DFT results

We ran PBEsol on Zn substituting for Ga in Nb2GaC MAX phase (P63/mmc) (1 in 8) and found that its electronic DOS in a window of about ±0.4 eV centered on the Fermi energy is 0.395 states/eV per atom.
We ran TM on Ti2MnRh2AuAlGa (I212121) and found that its electronic DOS in a window of about ±0.4 eV centered on the Fermi energy is 0.418 states/eV per atom.